Mg2PdO4 (Cmmm) was studied in vdW-DF3-opt2, where its calculated E_gap equals 1.68 eV.
Within HSE06, thallium fluoride (Cmcm) is found to have a calculated E_gap of 2.84 eV.
NbV3Mo2Si2 (Pmm2) (+1.5% uniaxial strain along [010], other dimensions held) was studied in HISS, where its calculated E_gap equals 0.00 eV.
Within PBEsol, MoMnIrGe (F-43m) (-1% uniaxial strain along [001]) (remark: doubtful) is found to have a calculated E_gap of 0.00 eV.
LuSe3 (Cmcm) was studied in mBEEF, where its calculated E_gap equals 0.00 eV.
Fe2PtNi9 (Cmmm) (+1.5% uniaxial strain along [001]) was studied in PBEsol, where its calculated E_gap equals 0.00 eV.
Within HSE06, RbKMg2BiSb (Aem2) is found to have a calculated E_gap of 1.39 eV.
Within LDA (VWN), SnMgSe2 (Pmmn) is found to have a calculated E_gap of 0.63 eV.
Within PBEsol+DMFT, Zn7CuO8 (P4/mmm) (+1% biaxial strain in the (110) plane) is found to have a calculated E_gap of 2.41 eV.
Au3Ni4In2 (C2/m) (-2% biaxial strain in the (001) plane) was studied in vdW-DF3-opt1, where its calculated E_gap equals 0.00 eV.
Within HSE06, BaMg2 (C2/c) is found to have a calculated E_gap of 0.00 eV.
ZrSnS2Se2 (P3m1) (+1.2% biaxial strain in the (0001) plane) was studied in GLLB-SC, where its calculated E_gap equals 1.48 eV.
Within B3LYP, Li3Sc3Pd2PtSi3 (Imm2) is found to have a calculated E_gap of 1.51 eV.
NbCoSi (F-43m) was studied in r2SCAN, where its calculated E_gap equals 1.08 eV.
rhombohedral lithium niobate (R3c) was studied in HSE06, where its calculated E_gap equals 5.12 eV. Measurements on it find an optical gap of 3.8 eV (single crystal, approximate, absorption edge at 330 nm).
ordered In0.5Al0.5P0.25As0.75 (Cmm2) (+3% biaxial strain in the (001) plane, other dimensions held) was studied in GLLB-SC, where its calculated E_gap equals 1.38 eV.
Within r2SCAN, Sr3Fe3Si2NbO14 (P321) (spins up-up-down) is found to have a calculated E_gap of 2.09 eV.
Within HSE06, ZnSc2HfO6 (P-6m2) (remark: doubtful) is found to have a calculated E_gap of 1.13 eV.
C4H10N2S4 (P2_1/c) was studied in HSE06+D3(BJ), where its calculated E_gap equals 1.37 eV.
Within optB88-vdW, NiPbH6 (R-3m) is found to have a calculated E_gap of 2.40 eV.
Within GW (G0W0@HSE06), TiGeO4 (C2/m) is found to have a calculated E_gap of 5.12 eV.
Within r2SCAN, AuSbSe (C2/m) (on the lattice of AuSbTe) is found to have a calculated E_gap of 0.00 eV.
Within revM11, Te2Se (P6_3mc) is found to have a calculated E_gap of 4.32 eV.
MgGeIn2O5 (P3m1) was studied in TASK, where its calculated E_gap equals 2.03 eV.